Relaxed structures from a DFT study of Si on As's site at the Al core of the 30° Shockley partial in AlAs (F-43m)

They can include metastable forms and reference structures, such as a clean host or a free molecule. Learned potentials proposed many of the starting structures, and made any amorphous part.

The defect in the dipole's cell (Al288As287Si, charge +3), relaxed in r2SCAN:
576
Lattice="21.4726 -19.6914 0.9582 20.3661 19.6914 -0.876 0 0 16.0645" pbc="T T T"
As 12.511 9.41 -0.368
Al 14.844 10.228 -0.261
Al 28.768 10.237 -0.305
As 14.866 12.699 -0.259
As 17.216 6.146 -0.196
Al 19.538 6.959 -0.158
Al 26.486 6.969 -0.194
As 19.509 9.416 -0.19
As 26.462 9.416 -0.221
Al 21.828 10.23 -0.179
As 21.829 12.688 -0.163
Al 17.2 13.511 -0.183
Al 24.144 13.504 -0.185
As 21.946 2.86 -0.057
Al 17.287 3.691 -0.12
Al 24.244 3.686 -0.068
As 24.185 6.138 -0.146
As 17.258 15.978 -0.117
As 24.165 15.961 -0.121
Al 19.598 16.808 -0.081
As 12.997 -0.457 0.13
As 19.777 -0.409 0.073
As 26.738 -0.426 0.125
Al 15.243 0.42 0.052
Al 22.085 0.407 0.075
Al 29.006 0.443 0.122
As 17.597 -3.678 0.207
As 24.585 -3.693 0.229
Al 19.907 -2.863 0.182
Al 13.017 -2.918 0.28
Al 26.903 -2.886 0.277
As 29.322 -6.983 0.403
As 31.655 -3.671 0.415
Al 10.743 -6.3 0.46
Al 31.647 -6.153 0.494
As 10.779 -3.891 0.465
As 8.403 -7.015 0.59
Al 6.099 -2.9 0.699
Al 33.994 -2.851 0.681
Si 34.131 -0.388 0.733
As 6.143 -0.429 0.835
Al 3.904 0.444 0.932
As 41.246 -0.417 1.022
Al 38.952 0.426 1.057
As 4.236 2.885 1.187
Al 6.599 3.681 1.264
Al 34.603 3.813 1.413
As 6.653 6.141 1.372
As 34.597 6.242 1.485
Al 32.221 0.716 1.559
Al 8.999 6.92 1.56
Al 11.343 10.241 1.619
As 9.593 -0.612 1.75
As 11.443 2.818 1.667
As 32.272 3.094 1.719
As 13.707 6.137 1.718
Al 29.943 7.033 1.701
As 29.94 9.468 1.695
Al 13.766 3.677 1.795
As 27.657 6.166 1.813
Al 16.037 6.956 1.797
As 16.018 9.419 1.759
As 22.99 9.412 1.829
Al 18.346 10.232 1.814
Al 25.301 10.229 1.795
As 18.358 12.695 1.827
As 25.295 12.681 1.809
As 18.462 2.867 1.913
Al 20.775 3.685 1.937
Al 27.689 3.72 1.884
As 20.707 6.14 1.861
Al 23.019 6.957 1.859
Al 20.684 13.512 1.853
As 20.732 15.973 1.919
Al 23.056 16.805 1.912
As 25.413 2.863 1.951
Al 21.092 -15.975 2.137
As 16.317 -0.408 2.115
As 23.266 -0.419 2.099
Al 11.786 0.404 2.057
Al 18.62 0.416 2.08
Al 25.557 0.413 2.106
As 18.77 -16.807 2.161
As 21.149 -13.517 2.229
Al 23.475 -12.703 2.246
As 21.084 -3.685 2.2
Al 16.443 -2.863 2.218
Al 23.398 -2.876 2.217
As 30.196 -0.4 2.193
Al 16.55 -12.655 2.283
As 16.538 -10.21 2.321
As 23.493 -10.241 2.282
Al 18.856 -9.403 2.279
Al 25.821 -9.435 2.333
As 25.813 -6.969 2.314
As 18.827 -6.95 2.269
Al 14.184 -6.152 2.347
Al 21.143 -6.141 2.26
As 14.144 -3.697 2.308
As 28.11 -3.687 2.316
Al 28.14 -6.163 2.388
Al 9.562 -3.012 2.39
Al 30.44 -2.88 2.371
As 30.492 -10.291 2.479
Al 11.894 -9.428 2.462
As 11.881 -6.988 2.493
As 32.831 -6.965 2.528
Al 7.239 -6.204 2.61
Al 35.164 -6.148 2.683
As 7.252 -3.755 2.658
As 35.196 -3.662 2.714
Al 7.493 0.414 2.726
Al 37.552 -2.869 2.831
As 2.83 -0.422 2.947
Al 35.358 0.527 2.884
As 37.655 -0.392 2.988
Al 0.543 0.426 2.982
As 7.819 2.821 3.259
As 35.673 2.925 3.394
Al 33.443 7.024 3.524
Al 10.19 3.585 3.608
As 10.182 6.069 3.597
As 12.512 9.409 3.649
Al 31.077 3.838 3.733
As 31.117 6.257 3.698
Al 12.511 6.93 3.703
Al 14.841 10.237 3.749
Al 28.774 10.259 3.716
As 14.857 12.714 3.744
As 14.948 2.859 3.844
As 17.212 6.139 3.822
Al 26.489 6.977 3.823
As 19.512 9.416 3.827
As 26.469 9.427 3.797
Al 21.832 10.233 3.839
Al 17.193 13.52 3.825
Al 24.16 13.514 3.832
As 28.846 2.903 3.908
Al 17.278 3.68 3.901
Al 24.248 3.691 3.949
As 24.189 6.143 3.872
Al 19.535 6.956 3.86
As 21.841 12.694 3.853
As 17.238 15.991 3.879
As 24.212 15.977 3.894
Al 19.578 16.81 3.927
As 21.951 2.862 3.959
As 22.226 -16.808 4.138
As 19.808 -0.413 4.087
As 26.727 -0.426 4.144
Al 15.091 0.413 4.089
Al 22.102 0.41 4.093
Al 28.983 0.469 4.14
Al 17.634 -15.955 4.177
Al 24.56 -15.982 4.16
Al 19.999 -12.686 4.244
As 17.613 -3.687 4.222
As 24.581 -3.694 4.245
Al 19.918 -2.868 4.2
As 12.753 -0.424 4.193
As 17.676 -13.502 4.275
As 24.627 -13.523 4.256
Al 26.962 -12.716 4.328
As 20.006 -10.229 4.284
Al 15.381 -9.409 4.342
Al 22.329 -9.419 4.287
As 15.357 -6.962 4.339
As 22.309 -6.96 4.276
Al 24.632 -6.157 4.308
Al 17.667 -6.141 4.28
Al 12.959 -2.876 4.301
Al 26.9 -2.887 4.293
As 13.071 -10.236 4.434
As 26.991 -10.25 4.353
As 29.333 -6.966 4.419
As 31.681 -3.628 4.43
Al 29.326 -9.448 4.463
Al 10.688 -6.135 4.486
Al 31.661 -6.131 4.509
As 10.645 -3.649 4.496
As 8.394 -6.986 4.61
Al 6.172 -2.9 4.712
Al 34.043 -2.88 4.737
As 6.425 -0.434 4.805
Al 4.084 0.413 4.921
As 34.288 -0.39 4.962
As 41.162 -0.413 5.019
Al 38.869 0.438 5.031
As 4.265 2.868 5.195
Al 6.616 3.672 5.263
Al 34.596 3.809 5.439
As 6.662 6.136 5.376
As 34.594 6.236 5.516
Al 32.252 0.667 5.614
Al 9.004 6.923 5.569
Al 11.344 10.245 5.634
As 11.4 2.789 5.708
As 32.278 3.048 5.716
As 13.696 6.12 5.738
Al 29.944 7.03 5.721
As 29.941 9.465 5.71
Al 13.743 3.654 5.821
As 27.656 6.169 5.832
Al 16.028 6.95 5.811
As 16.013 9.417 5.769
As 22.989 9.41 5.846
Al 18.342 10.234 5.826
Al 25.3 10.225 5.813
As 18.354 12.7 5.834
As 25.291 12.675 5.831
As 18.468 2.866 5.927
Al 27.682 3.724 5.912
As 20.709 6.139 5.877
Al 23.02 6.956 5.877
Al 20.682 13.516 5.862
As 20.73 15.98 5.92
Al 23.055 16.813 5.91
As 25.409 2.862 5.971
Al 20.779 3.684 5.954
Al 21.074 -15.974 6.149
As 16.335 -0.415 6.07
As 23.263 -0.42 6.125
Al 18.632 0.414 6.068
Al 25.555 0.412 6.131
As 18.744 -16.805 6.17
As 21.14 -13.517 6.243
As 21.085 -3.686 6.222
Al 16.443 -2.869 6.218
Al 23.398 -2.876 6.237
As 30.2 -0.411 6.185
Al 16.549 -12.661 6.302
Al 23.467 -12.697 6.261
As 16.536 -10.215 6.343
As 23.49 -10.238 6.298
Al 18.854 -9.405 6.298
As 18.825 -6.952 6.292
As 25.814 -6.968 6.33
Al 14.187 -6.159 6.347
Al 21.142 -6.143 6.279
As 14.144 -3.706 6.286
As 28.11 -3.69 6.331
Al 11.662 0.391 6.275
Al 11.895 -9.437 6.443
Al 25.82 -9.434 6.351
As 11.883 -6.997 6.439
Al 28.142 -6.165 6.406
Al 30.44 -2.89 6.392
As 30.494 -10.288 6.492
As 32.833 -6.961 6.544
Al 7.234 -6.216 6.644
Al 9.536 -3.009 6.629
Al 35.173 -6.166 6.708
As 7.231 -3.772 6.714
As 35.218 -3.684 6.759
Al 37.578 -2.885 6.86
As 2.836 -0.41 6.887
Al 0.534 0.427 6.943
Al 7.367 0.439 6.945
As 37.746 -0.416 7.046
Al 35.494 0.488 7.034
As 9.541 -0.604 7.25
As 7.782 2.857 7.294
As 35.679 2.914 7.414
Al 33.438 7.044 7.547
Al 10.168 3.604 7.638
As 10.174 6.083 7.614
As 31.124 6.238 7.711
Al 12.508 6.934 7.719
As 12.511 9.413 7.664
Al 28.771 10.231 7.74
Al 31.09 3.814 7.752
As 17.217 6.147 7.834
Al 26.488 6.968 7.847
As 19.509 9.418 7.839
As 26.463 9.415 7.817
Al 14.844 10.231 7.766
As 14.866 12.705 7.767
Al 17.202 13.514 7.845
Al 24.143 13.504 7.847
As 14.971 2.86 7.856
As 28.853 2.897 7.924
Al 17.287 3.692 7.912
As 24.187 6.138 7.891
Al 19.538 6.96 7.873
Al 21.828 10.231 7.853
As 21.828 12.69 7.866
As 17.259 15.983 7.907
As 24.163 15.962 7.907
Al 19.6 16.811 7.946
As 21.949 2.86 7.98
Al 24.248 3.685 7.974
As 22.222 -16.809 8.141
As 19.78 -0.409 8.11
Al 15.243 0.419 8.085
Al 22.089 0.407 8.117
Al 17.637 -15.958 8.2
Al 24.561 -15.985 8.161
As 17.597 -3.68 8.24
Al 19.907 -2.864 8.216
As 12.997 -0.458 8.164
As 26.744 -0.427 8.157
Al 29.003 0.464 8.162
As 17.678 -13.505 8.294
As 24.627 -13.526 8.262
Al 19.999 -12.687 8.262
Al 26.965 -12.727 8.338
As 20.008 -10.231 8.3
Al 22.33 -9.42 8.305
As 22.313 -6.961 8.292
Al 24.635 -6.155 8.325
Al 17.657 -6.136 8.298
As 24.588 -3.693 8.262
Al 13.017 -2.919 8.313
Al 26.907 -2.888 8.314
As 26.992 -10.257 8.367
Al 15.372 -9.403 8.36
As 15.342 -6.952 8.358
As 29.334 -6.97 8.436
As 13.052 -10.207 8.453
Al 29.326 -9.452 8.479
Al 10.743 -6.301 8.495
Al 31.663 -6.135 8.529
As 10.778 -3.893 8.499
As 31.682 -3.633 8.452
As 8.404 -7.02 8.629
Al 6.098 -2.899 8.729
Al 34.046 -2.898 8.771
As 6.141 -0.428 8.862
As 34.286 -0.41 9.003
As 41.236 -0.413 9.041
Al 3.901 0.445 8.955
Al 38.942 0.432 9.075
As 4.235 2.886 9.215
Al 6.598 3.682 9.294
As 6.653 6.142 9.403
Al 34.605 3.802 9.465
As 34.597 6.231 9.526
Al 8.999 6.922 9.592
Al 32.271 0.661 9.69
As 11.442 2.818 9.699
As 32.288 3.04 9.744
As 13.707 6.136 9.749
As 29.948 9.44 9.734
Al 11.343 10.243 9.652
As 9.591 -0.611 9.781
Al 13.765 3.677 9.826
Al 16.037 6.955 9.826
Al 29.962 6.997 9.752
As 16.019 9.417 9.786
Al 18.345 10.232 9.843
Al 25.299 10.23 9.829
As 25.293 12.682 9.842
As 18.462 2.867 9.946
Al 27.701 3.715 9.94
As 20.705 6.141 9.893
As 27.665 6.16 9.852
Al 23.017 6.958 9.893
As 22.987 9.413 9.861
As 18.359 12.695 9.855
Al 20.683 13.512 9.882
As 20.733 15.974 9.947
Al 23.056 16.806 9.941
As 25.424 2.859 9.991
Al 20.775 3.685 9.971
As 16.316 -0.41 10.148
As 23.285 -0.418 10.137
Al 11.784 0.404 10.089
Al 18.62 0.416 10.114
As 18.756 -16.805 10.19
Al 21.083 -15.975 10.165
As 21.087 -3.684 10.232
As 30.208 -0.418 10.202
Al 25.585 0.409 10.156
As 21.145 -13.518 10.26
Al 16.55 -12.662 10.319
Al 23.473 -12.703 10.277
As 23.493 -10.242 10.314
Al 18.854 -9.405 10.311
As 18.827 -6.952 10.302
As 25.815 -6.969 10.346
Al 21.143 -6.141 10.292
As 14.143 -3.7 10.341
Al 16.442 -2.865 10.25
Al 23.401 -2.874 10.251
As 16.536 -10.216 10.354
Al 25.821 -9.435 10.365
Al 14.183 -6.155 10.38
Al 28.143 -6.164 10.424
As 28.115 -3.69 10.351
Al 9.56 -3.011 10.422
Al 30.448 -2.893 10.421
As 30.493 -10.289 10.511
Al 11.894 -9.436 10.497
As 11.881 -6.994 10.526
As 32.834 -6.961 10.565
Al 7.236 -6.203 10.643
Al 35.176 -6.174 10.727
As 7.249 -3.753 10.69
As 35.226 -3.695 10.783
Al 7.489 0.414 10.755
Al 37.582 -2.884 10.878
As 2.835 -0.422 10.971
Al 0.551 0.428 11.002
As 37.752 -0.413 11.056
Al 35.492 0.496 11.071
As 7.817 2.821 11.289
As 35.68 2.924 11.448
Al 10.188 3.584 11.64
As 10.18 6.067 11.628
Al 33.444 7.013 11.568
As 31.14 6.186 11.744
Al 12.51 6.927 11.734
As 12.511 9.405 11.68
Al 28.775 10.255 11.743
Al 31.13 3.745 11.825
As 26.468 9.425 11.828
Al 14.845 10.221 11.782
As 14.866 12.69 11.783
As 14.947 2.859 11.875
Al 17.276 3.68 11.932
As 17.21 6.139 11.853
As 24.19 6.143 11.903
Al 19.533 6.957 11.891
Al 26.49 6.974 11.859
As 19.509 9.417 11.858
Al 21.829 10.234 11.87
As 21.839 12.696 11.885
Al 17.199 13.507 11.861
Al 24.157 13.516 11.863
As 17.253 15.973 11.924
As 24.209 15.979 11.925
As 21.954 2.863 11.991
As 28.87 2.885 11.953
Al 24.252 3.69 11.984
Al 19.59 16.803 11.964
As 19.811 -0.413 12.118
Al 15.089 0.412 12.12
Al 22.108 0.41 12.124
As 22.225 -16.806 12.163
Al 17.638 -15.955 12.221
Al 24.559 -15.981 12.188
Al 19.919 -2.867 12.231
As 12.751 -0.425 12.225
As 26.789 -0.42 12.187
Al 29.074 0.459 12.217
As 17.679 -13.502 12.312
As 24.627 -13.523 12.286
Al 20.001 -12.686 12.278
As 20.007 -10.229 12.316
Al 22.33 -9.418 12.319
As 22.311 -6.958 12.307
Al 24.635 -6.154 12.34
Al 17.666 -6.142 12.312
As 17.613 -3.688 12.254
As 24.587 -3.69 12.276
Al 12.958 -2.877 12.332
Al 26.906 -2.883 12.33
Al 26.962 -12.716 12.36
As 26.993 -10.249 12.385
Al 15.38 -9.414 12.376
As 15.356 -6.965 12.371
As 13.07 -10.245 12.468
Al 29.327 -9.447 12.496
As 29.338 -6.965 12.453
Al 10.686 -6.136 12.516
Al 31.665 -6.122 12.547
As 10.643 -3.65 12.527
As 31.694 -3.619 12.48
As 8.394 -6.989 12.639
Al 6.169 -2.898 12.743
Al 34.073 -2.88 12.799
As 6.424 -0.433 12.836
As 34.326 -0.408 13.024
Al 4.083 0.413 12.952
As 41.218 -0.422 13.056
Al 38.943 0.433 13.085
As 4.263 2.869 13.225
Al 6.614 3.67 13.294
As 6.66 6.134 13.408
Al 34.595 3.805 13.511
As 34.601 6.235 13.555
Al 9.002 6.92 13.601
As 11.399 2.788 13.74
Al 29.949 7.021 13.74
As 29.942 9.458 13.733
Al 11.342 10.24 13.665
As 32.322 2.952 13.825
As 13.695 6.118 13.77
Al 16.028 6.946 13.845
As 16.013 9.412 13.806
Al 25.298 10.226 13.843
Al 13.742 3.653 13.852
As 20.707 6.14 13.908
As 27.66 6.161 13.861
Al 23.018 6.957 13.907
As 22.987 9.411 13.877
Al 18.342 10.23 13.861
As 18.357 12.694 13.873
As 25.289 12.677 13.862
Al 20.683 13.513 13.898
Al 23.057 16.812 13.947
As 18.466 2.867 13.958
As 25.417 2.86 14.002
Al 20.777 3.685 13.983
Al 27.696 3.713 13.952
As 20.733 15.976 13.96
As 16.334 -0.415 14.1
Al 18.63 0.415 14.097
As 18.764 -16.804 14.205
Al 21.086 -15.972 14.182
Al 16.442 -2.869 14.249
As 23.273 -0.418 14.153
Al 25.57 0.409 14.156
As 21.146 -13.515 14.276
Al 16.552 -12.659 14.339
Al 23.471 -12.696 14.293
As 23.492 -10.237 14.329
Al 18.856 -9.404 14.331
As 18.826 -6.95 14.324
Al 21.144 -6.141 14.311
As 14.144 -3.706 14.317
As 21.086 -3.684 14.253
Al 23.4 -2.875 14.267
As 30.289 -0.401 14.264
Al 11.661 0.391 14.307
Al 32.534 0.567 14.34
As 16.538 -10.213 14.377
Al 25.82 -9.433 14.382
As 25.813 -6.968 14.362
Al 14.187 -6.159 14.378
Al 28.141 -6.164 14.437
As 28.109 -3.69 14.362
Al 30.435 -2.878 14.442
As 30.492 -10.292 14.524
Al 11.893 -9.436 14.472
As 11.883 -6.996 14.468
As 32.832 -6.97 14.578
Al 7.233 -6.214 14.671
Al 35.176 -6.186 14.741
As 7.229 -3.77 14.744
Al 9.535 -3.008 14.66
As 35.227 -3.725 14.8
Al 37.578 -2.899 14.898
As 2.851 -0.413 14.927
Al 0.553 0.425 14.99
Al 7.365 0.438 14.979
Al 35.597 0.475 15.046
As 37.829 -0.438 15.081
As 9.54 -0.604 15.283
As 7.78 2.856 15.326
As 35.728 2.916 15.451
As 10.173 6.081 15.647
Al 33.434 7.055 15.575
Al 10.167 3.603 15.67
As 31.117 6.264 15.741
Al 31.106 3.843 15.771
Al 12.507 6.932 15.751
As 14.97 2.861 15.888
As 28.87 2.891 15.958
As 22.228 -16.809 16.177
Al 24.565 -15.986 16.196
Al 17.662 -15.944 16.236
As 17.691 -13.494 16.329
As 24.628 -13.527 16.295
Al 20.009 -12.68 16.295
As 20.012 -10.226 16.333
Al 22.333 -9.417 16.337
As 22.314 -6.959 16.324
Al 17.658 -6.134 16.329
Al 26.964 -12.73 16.37
As 26.988 -10.263 16.399
Al 15.373 -9.398 16.392
As 15.343 -6.948 16.39
Al 24.635 -6.154 16.356
As 13.052 -10.197 16.484
Al 29.32 -9.461 16.511
